First-principles data

Formula; Space group; Method; Remark; Result
In3WO7; #1; r²SCAN+U shifted to the HSE06 gap; -; "refractive index extrapolated to infinite wavelength 2.30; electronic contribution to the dielectric constant 5.28; real refractive index (589 nm) 2.42; birefringence Δn at long wavelengths 0.083; birefringence at 589 nm 0.152; direct absorption onset at α = 1 μm⁻¹ 1.48 eV"
Mn7AuN2; P4/mmm; r2SCAN meta-GGA; -; "450 nm reflectance 45 %; 550 nm reflectance 46 %; 633 nm reflectance 45 %; 650 nm reflectance 46 %"
Pd6BiSe; #166; r2SCAN meta-GGA; -; "450 nm reflectance 50 %; 550 nm reflectance 55 %; 633 nm reflectance 54 %; 650 nm reflectance 53 %"
GeO2N; #6; r²SCAN+rVV10; -; bulk modulus B 26 GPa
MgCoRu2C; P4/mmm; r2SCAN meta-GGA; -; "average Mg Bader charge 1.61 e; average Co Bader charge 0.23 e; average Ru Bader charge -0.35 e; average C Bader charge -1.13 e"
LaNiGa3; #119; r2SCAN meta-GGA; -; "electron occupation of the 5d subshell per lanthanum atom 2.2; occupied La 5d band center relative to the Fermi level -2.27 eV; electron occupation of the 4f subshell per lanthanum atom 0.2; occupied La 4f band center relative to the Fermi level -1.62 eV; electron occupation of the 3d subshell per nickel atom 8.9; occupied Ni 3d band center relative to the Fermi level -1.42 eV"
Y6InSe5; #12; r²SCAN+rVV10; -; "electron occupation of the 4d subshell per yttrium atom 2.1; electron occupation of the 5s subshell per indium atom 1.2; occupied In 5s band center relative to the Fermi level -5.85 eV; electron occupation of the 5p subshell per indium atom 2.6; occupied In 5p band center relative to the Fermi level -1.47 eV; electron occupation of the 4p subshell per selenium atom 4.6"
Ba2HTeF; #119; r²SCAN+rVV10; -; me* 0.66 m0
Mg2FeRh3; #123; r2SCAN meta-GGA; -; "real part of the dielectric constant at a wavelength of 633 nm -3.5; imaginary part of the dielectric function at 633 nm 21"
minyulite (KAl2(PO4)2F·4H2O); -; r²SCAN+rVV10; -; "density of states effective mass of holes 21 m0; Nv at 300 K 2.3e+21 cm^-3; energy separation ΔE to the next valence band 0.00 eV"
CaPd2Al3; #191; r2SCAN meta-GGA; -; "main component Vzz of the EFG tensor at Pd 5.04 ×10²¹ V/m²; quadrupole asymmetry parameter for palladium 0.58; Pd quadrupolar coupling magnitude 80.5 MHz; highest-frequency Pd NQR line 22.8 MHz"
Tl3MnSn2Se6; #12; r²SCAN+rVV10; -; "Tl-6s N(EF) per eV per Tl atom 0.021; Tl-6p N(EF) per eV per Tl atom 0.16; Mn-3d N(EF) per eV per Mn atom 0.15; Sn-5s N(EF) per eV per Sn atom 0.34; Sn-5p N(EF) per eV per Sn atom 0.018; Se-4p N(EF) per eV per Se atom 0.22"
K3CaHAs2O8; C2/m; r2SCAN meta-GGA; -; "electron occupation of the 3p subshell per potassium atom 6.0; normalized first moment of the occupied K 3p projected density of states about the VBM -11.24 eV; electron occupation of the 1s subshell per hydrogen atom 0.4; normalized first moment of the occupied H 1s projected density of states about the VBM -6.57 eV; electron occupation of the 4s subshell per arsenic atom 0.5; normalized first moment of the occupied As 4s projected density of states about the VBM -7.77 eV"
BaIrSi2; R-3m; r2SCAN meta-GGA; -; "optical absorption per unit volume of a small spherical particle in water between 400 and 700 nm 24 μm²/μm³; optical absorption per unit volume of a small spherical particle in water between 700 and 1350 nm 9.3 μm²/μm³"
Y2PdAu; #123; r2SCAN meta-GGA; -; average interband dielectric loss factor ε″ over the 800–2500 nm band 16
YCuAu; Cmcm; r2SCAN meta-GGA; -; "L* 73; redness (a*) -2; yellowness (b*) -3; CIELAB chroma C* 3"
Ca2Ag12Al5; #166; r2SCAN meta-GGA; metallic, and in good metals electrons carry most of the heat; "B/G ratio 2.54; speed of sound (longitudinal) 4.33 km s⁻¹; transverse speed of sound 2.20 km s⁻¹; average sound speed v_avg 2.46 km s⁻¹; θ_Debye 276 K; κph,min 0.69 W/mK"
Eu2YbTaO6; #12; r2SCAN meta-GGA; -; "average Eu Bader charge 1.71 e; average Yb Bader charge 1.93 e; average Ta Bader charge 2.98 e; average O Bader charge -1.39 e"
Zr3NiSi3; #12; r2SCAN meta-GGA; -; "minimum Ni–Si interatomic distance 2.26 Å; dNN(Si–Si) 2.42 Å; minimum Zr–Si interatomic distance 2.71 Å"
KLi2UBr6; #15; r²SCAN+U; -; "average K Bader charge 0.86 e; average Li Bader charge 0.90 e; average U Bader charge 2.04 e; average Br Bader charge -0.78 e"
SrCuCmS3; #63; r2SCAN meta-GGA; -; normalized first moment of the occupied S 3p projected density of states about the VBM -2.79 eV
Ta3NiB7; #63; r2SCAN meta-GGA; -; "average QTAIM atomic volume of Ta 11.7 Å3; average QTAIM atomic volume of Ni 8.7 Å3; average QTAIM atomic volume of B 7.9 Å3"
Eu(CH3ON)2(HCO2)3; #5; r2SCAN meta-GGA; -; "valence-band hole effective mass at an angle of 23° to the reciprocal axis c* 4.8 m0; mh* along b 23 m0; [10−1] hole mass 28 m0"
lead titanate; #9; r2SCAN meta-GGA; -; "electron effective mass me* along the b direction 0.62 m0; me* at 6° from the ab-plane normal 0.81 m0; electron m* at 6° relative to the a axis 3.3 m0"